Within RPBE on r2SCAN+rVV10 geometries, Ga adatom on free-standing graphene with a tetravacancy (one C and its three nearest neighbours removed) (remark: not checked against measurements) is found to have an E_b for penetration through the sheet, from the landing site of 2.78 eV. A Zn substitutional (Zn_Ru) in hcp Ru was studied in DFT-PBEsol (remark: this method missed its lab check), where its formation energy change ΔE_form for a -1.5% hydrostatic change in cell volume equals 4 meV, its formation energy change ΔE_form for a +1.5% hydrostatic change in cell volume equals -11 meV, its change in defect formation energy at -2% biaxial strain in the (001) plane equals -63 meV, its change in defect formation energy at +2% biaxial strain in the (001) plane equals 3 meV, its formation energy change ΔE_form (uniaxial stress ∥ [100], -1% strain) equals -12 meV and its formation energy change ΔE_form (uniaxial stress ∥ [100], +1% strain) equals 2 meV. Within r2SCAN on r2SCAN+rVV10 geometries, a surface O atom (bonded to In, and to Mo of the adsorbate; 1.0 Å above the adsorbate-free surface's top heavy atom) beside reacted MoO2Cl2 (split into ClMoO2 (on In and O) and Cl (on In)) on In2O3(111) (bixbyite, clean surface) (at a coverage of 0.56/nm²) (remark: other products may be lower) is found to have a Bader atomic charge q(O) in the electronic ground state of -0.95 e and a Bader charge on core-ionised O, counting the hole's positive charge of -0.62 e. gaseous SeBr (name: selenium monobromide) was studied in ωB97X-D3(BJ), where its vibrational zero-point energy equals 0.021 eV and its ω_e equals 346 cm-1. Within r2SCAN+rVV10, the reaction H(surface) + HF(g) → F(surface) + H2(g) on mixed H/F-terminated Si(100)-(2×1), made from the one-H-per-dimer-atom surface by replacing 3.4 H per nm² with F (1.18 nm² surface cell) (remark: this method missed its lab check on metals) is found to have a mean ΔE_rxn from zero up to this coverage of -1.01 eV and a mean ΔE_rxn from 1.7 nm⁻² up to this coverage of -1.00 eV. an O vacancy in amorphous In-Ga-Zn oxide (In:Ga:Zn = 4:1:1) (mean over 3 sites with 2 In + 1 Ga around the O site, Fermi level at the conduction band minimum, against ½O2) was studied in DFT-HSE06 (remark: a learned potential made the glass; not checked against measurements; some of its traps are shallow in r2SCAN, and may ionise in a larger cell), where its E_form, charge state 0 equals 3.23 eV. the gas-phase reaction Si(CH3)2(N(CH3)2)2 + SiF(OSiH3)3 → SiF(CH3)2(N(CH3)2) + Si(OSiH3)3(N(CH3)2) (second reactant: a molecular model of a fluoride; surface modeled: silica) was studied in ωB97X-D3(BJ), where its d(Si–F) of the new bond in the first product equals 1.62 Å, its BO_Mayer(Si–F) of the new bond in product 1 equals 1.09, its Hirshfeld partial charge on the Si atom of the first product equals 0.46 e, its r_Si–N (new bond in product 2) equals 1.69 Å, its Mayer bond index for the Si-N bond formed in the second product equals 1.21 and its reaction-site Si charge in product 2 (Hirshfeld partitioning) equals 0.57 e. the aqueous cleavage of the Si-O bond of SiF3-OSi(CH3)3 (a cluster model of a silylated oxide or low-k film) by HF (extra explicit waters: 3, etchant: 1 M, mechanism: associative) was studied in ωB97M-V/SMD//B3LYP-D4 (remark: this method missed its lab check), where its gas-phase electronic energy term in the Gibbs free energy barrier ΔG‡ at 25 °C equals 100.0 kJ/mol, its continuum solvation contribution to the Gibbs energy of activation at 25 °C equals -46.4 kJ/mol, its ZPE contribution to ΔG‡ at 25 °C equals -7.2 kJ/mol, its thermal enthalpy component of the free energy barrier at 25 °C equals -0.2 kJ/mol and its entropic contribution (−TΔS‡) to the Gibbs free energy of activation at 25 °C equals -2.9 kJ/mol. An Al atom (in C2H6Al; bonded to 2 C, and to 3 Mo of the surface) of reacted AlMe2Cl (split into C2H6Al (on Mo) and Cl (on Mo)) on pristine Mo(110) (at a coverage of 0.89/nm²) was studied in PBEsol ΔSCF on r2SCAN+rVV10 geometries (remark: its lab check passed, but had no case like this; its calibration, in a metal, may not carry over; other products may be lower), where its Al 2p3/2 core-level binding energy relative to E_F (calibrated against one experimental peak) equals 72.25 eV. Within rev-vdW-DF2, Si-terminated IrSi(011) slab (axes b < a < c) carrying adsorbed CH3C(O)CHCCH2 (remark: this method missed its lab check) is found to have an adsorption energy E_ads (negative = bound) of -2.94 eV and an E_f [CH4(g)/H2O(g)/H2(g) reference] of 4.34 eV. the gas-phase ion-pair formation e⁻ + SbH2Me → SbHMe⁺ + H⁻ + e⁻ was studied in r2SCAN-D4//ωB97X-D3(BJ) (remark: not checked against measurements), where its E_th (thermochemical, 0 K) equals 10.22 eV. Within DFT-HSE06, a P-on-Al substitution (P_Al) in wurtzite AlN [P6_3mc] (charge -1, spin 1/2, about Cs symmetry, nucleus: Al with 4 N at 1.87 to 1.94 Å, 3.09 Å from the atom with the most spin, mean of 2 alike) (remark: this charge is never the stable one; the isotropic part lacks core polarization) is found to have a ²⁷Al isotropic hyperfine coupling constant of 6.60 MHz and a ²⁷Al anisotropic hyperfine constant b (A∥ = a + 2b) of 0.69 MHz. One NH3 molecule in bond-switching model of amorphous SiO2 at normal density (saddle point at one simulation cell's bottleneck, ring of 8 Si + 8 O, centred 1.9 Å from the closest atom of the pristine glass, closest contact N···Si 2.04 Å) was studied in r2SCAN+rVV10 (remark: the glass is a bond-switching model), where its net Bader charge on the molecule equals 0.06 e, its maximum intramolecular bond distance equals 1.024 Å, its largest shift in position of a host atom equals 0.62 Å and its energy cost of deforming the glass equals 2.13 eV. a system of two uncharged W atoms in free space (spin-polarized (unrestricted), lowest state found) was studied in scalar-relativistic r2SCAN (remark: spin-contaminated, so the true ground state's may differ), where its net unpaired electron count at an internuclear distance of 0.8 Å equals 0.00, its net unpaired electron count at an internuclear distance of 0.9 Å equals 0.00, its net unpaired electron count at an internuclear distance of 1 Å equals 0.00, its net unpaired electron count at an internuclear distance of 1.1 Å equals 0.00, its net unpaired electron count at an internuclear distance of 1.2 Å equals 0.00 and its net unpaired electron count at an internuclear distance of 1.3 Å equals 0.00. Within rev-vdW-DF2, the reaction Al(CH3)* → Al* + CH3* on Al-terminated RuAl(100) is found to have a r(Al···C) of the scissile bond in the transition structure of 2.97 Å, a magnitude of the TS imaginary frequency with the slab atoms held fixed of 45 cm-1, a net QTAIM charge on the adsorbate in the transition state of -0.83 e and a ZPE correction to the forward barrier of -0.01 eV. Within r2SCAN on r2SCAN+rVV10 geometries, a C atom (bonded to 2 H, C and P) of gaseous butylphosphonic acid (BuPO3H2) (isolated molecule) is found to have a Bader atomic charge q(C) in the electronic ground state of -0.64 e and a Bader charge on core-ionised C, counting the hole's positive charge of -1.37 e. The reaction O-[C2H5]* + MoO2Cl2 → O-MoOCl2(O[C2H5])* at a full inhibitor layer of iodoethane (bound by EtI + H* → C2H5* + HI; 4.5 per nm²), less one molecule per cell, on a-Al2O3 (7.2 OH/nm²) (supercell area 1.11 nm², p_gas = 10 Pa) was studied in transition-state theory on HSE06-D3(BJ)//r2SCAN+rVV10 (remark: not checked against measurements; one patch of a glass that a learned potential made; the slab has a lower form; with estimated vibrations), where its log k (base 10, k in s⁻¹) for the surface reaction from the adsorbed state at 400 °C equals -8.7. Within r2SCAN+rVV10, the polar orthorhombic Hf0.5Zr0.5O2 (Pca2_1) (110) surface (polar axis c, with water at a chemical potential of -1.5 eV from a free molecule's energy at 0 K, lowest termination found) (remark: this method missed its lab check) is found to have a surface energy of 1.52 J/m². Within ωB97M-V/SMD//B3LYP-D4, the aqueous cleavage of the Si-C bond of Si(OH)3-C≡CH (a cluster model of a low-k film, as made or after a plasma) by HF (extra explicit waters: 3, etchant: 1 M, mechanism: associative) (remark: this method missed its lab check) is found to have a Gibbs energy of activation at 25 °C taken as the largest increase from the reactants or any preceding minimum of 80.7 kJ/mol, a lg(k/s⁻¹) per bond from Eyring theory at 25 °C and c(etchant) = 1 mol/L of -1.3 and a base-10 logarithm of the second-order rate constant per bond in L/(mol·s) from the Eyring equation at 25 °C and infinite dilution of -1.3. Within DFT-PBEsol, oxygen-deficient antipolar Pbca Hf0.5Zr0.5O2 with cation fractions of 6.25% Y and 6.25% Gd compensated by vacancies at 3.12% of the oxygen positions (stress-free, Hf14Zr14Y2Gd2O62 SQS supercell, one configuration) (remark: not checked against measurements) is found to have an energy above the polar orthorhombic phase (Pca2_1) of -1.0 meV per formula unit. A Zn atom (bonded to 4 O; 3.60 Å from the defect) (the higher in coupling of 2 such) at an O vacancy holding one H (charge -1; as H on metal; the missing O was bonded to 1 In and 3 Zn; nearest metals In at 1.9 Å, Zn at 1.9 Å, Zn at 2.3 Å, Zn at 2.4 Å and Zn at 3.6 Å) in amorphous oxide of In and Zn in the atomic ratio 1:2 was studied in DFT-r2SCAN (remark: such values missed their lab check; a learned potential made the glass; it may ionize in a larger cell; metals trap two of the electrons, and in HSE06 such forms are almost never as stable as charge +1), where its nuclear quadrupole coupling constant C_Q of ⁶⁷Zn equals 29.3 MHz and its electric field gradient asymmetry parameter equals 0.45. An O atom (bonded to 1 Ga and 3 Zn at 1.88 to 2.10 Å) in a-In–Ga–Zn–O with cation ratio In:Ga:Zn = 3:1:2 (pristine, quenched model 4) was studied in LAK on r2SCAN geometries (remark: such values missed their lab check; a learned potential made the glass; the sign means little, as η is near 1), where its C_Q(¹⁷O) equals 3.05 MHz. Cu3Sn [P63/mmc] ((10-11) top surface, current along [-12-10], single crystal with fully diffuse surfaces) was studied in r2SCAN + a Boltzmann size-effect model (remark: not checked against measurements; its bulk resistivity comes from a calculation that missed its lab check), where its 295 K resistivity of a square nanowire, 5 nm × 5 nm cross-section equals 23.2 uOhm cm, its 295 K resistivity of a square nanowire, 10 nm × 10 nm cross-section equals 15.7 uOhm cm and its 295 K resistivity of a square nanowire, 20 nm × 20 nm cross-section equals 11.7 uOhm cm. Within RPBE//PBE0-D3(BJ), the gas-phase reaction Rh(acac)3 → Rh(acac)2 + acac (acac: acetylacetonate) (remark: not checked against measurements) is found to have an enthalpy of reaction at 298 K of 215.8 kJ/mol. Within HSE06 on r2SCAN+rVV10 geometries, an unsupported 3-cation-layer (111) slab cleaved from ferroelectric o-HfO2 (Pca21) (polarization along c, 1 OH⁻ adsorbed on the positive surface and 1 H⁺ on the negative surface per 45 Å² cell) (remark: this method missed its lab check; sensitive to the arrangement of H; the k-mesh can miss a band edge) is found to have an ionisation energy from the bulk band edge (polarisation's positive face) of 7.75 eV and an ionization energy from the bulk VBM at the negative polar surface of 7.34 eV. magnesium-doped wurtzite ZnO (33.3% of cation sites) (single-domain (0001) epitaxial film, -2% biaxial strain, alloy modeled by one Zn32Mg16O48 SQS) was studied in DFT-PBEsol (remark: not checked against measurements), where its 33 component of the piezoelectric stress tensor e equals 1.10 C m⁻², its 31 component of the piezoelectric stress tensor e equals -0.73 C m⁻², its 15 component of the piezoelectric stress tensor e equals -0.56 C m⁻² and its substrate-clamped piezoelectric coefficient (e31,f) equals -1.25 C m⁻². Within r2SCAN+rVV10 on rescaled PBEsol geometries, the solute element W at the (111)-oriented free surface of Cu [Fm-3m] (stepped (557) surface, no reconstruction, close-packed A steps, one topmost-layer Cu in the middle of the 12.4 Å wide terrace replaced by W every 7.6 Å along the step direction) is found to have a W magnetic moment of 0.4 μB. Within DFT-HSE06, N on O's site in amorphous InGaZnO4 of low density (5.24 g/cm³) (at an O site originally bonded to Zn at 2.02 Å, Zn at 2.04 Å, In at 2.22 Å, In at 2.23 Å, Fermi level at the conduction band minimum, against ½N2 and ½O2) (remark: a learned potential made the glass; not checked against measurements, and a related check on crystals missed; one site in one model; includes a lasting rearrangement of the glass) is found to have an E_form, charge state +1 of 5.73 eV. An O atom (neighbours Ga at 1.84 Å (which has 4 O), Ga at 1.86 Å (4 O), Zn at 2.00 Å (4 O); H at 2.29 Å; 2.3 Å from the defect) at interstitial H (charge 0; as H on metal; nearest metals Zn at 1.9 Å, Ga at 2.2 Å, Ga at 2.8 Å, Ga at 2.9 Å and Ga at 3.0 Å) in amorphous oxide of Ga and Zn in the atomic ratio 5:1 was studied in HSE06 on r2SCAN geometries (remark: a learned potential made the glass; this form is never the stable one in HSE06), where its s-projected atomic spin population (PAW sphere) equals 0.007 electrons and its p-electron spin moment of the atom within its PAW sphere equals 0.070 electrons. The reaction Ti(NMe2)4 → C8H23N4Ti* + H* (by C-H scission; Ti(NMe2)4 = tetrakis(dimethylamido)titanium) on bare Co(0001) surface (0.84 nm² supercell) was studied in r2SCAN+rVV10 (remark: not checked against measurements), where its reaction energy to the adsorbed products, relative to the separated reactants equals -2.56 eV. the splitting of the silicon–hydrogen bond of Si(GeH3)F2–H (a cluster mimicking SiGe) by solvent water (associative reaction in pure water with 3 more waters included explicitly) was studied in ωB97M-V/C-PCM//B3LYP-D4 (remark: this method missed its lab check), where its Gibbs energy of activation at 25 °C taken as the largest increase from the reactants or any preceding minimum equals 73.0 kJ/mol and its log10 of the Eyring rate constant per bond (s⁻¹) in pure water at 25 °C equals 0.0. Within r2SCAN+rVV10, the reaction Si-O + HCl → Si-Cl + H-O of one molecule with one Si-O bond in amorphous silicon oxycarbide with 9% C and no H (modelled as Si42C10O64) (at one 1.67 Å bond picked as typical, with the attacked Si bonded to 3 O and 1 C, and the leaving O to 2 Si at an angle of 131° to the bond) (remark: not checked against measurements; the glass is a bond-switching model) is found to have an energy of the unreacted molecule adjacent to the bond vs. the isolated molecule and guest-free glass of -0.55 eV.